Crystal  System  Functional  Remark  Thermodynamic charge transition level ε(+4/+3) above the valence-band maximum of bixbyite In<sub>2</sub>O<sub>3</sub> [eV]
W on In's site with added H near the interface of amorphous Al2O3 on bixbyite In2O3(001)  3.7 Å into the bixbyite In2O3 from interface 1  HSE06 hybrid DFT  one site in one model; the passivant doesn't stay bonded at the defect; this method missed its lab check  2.09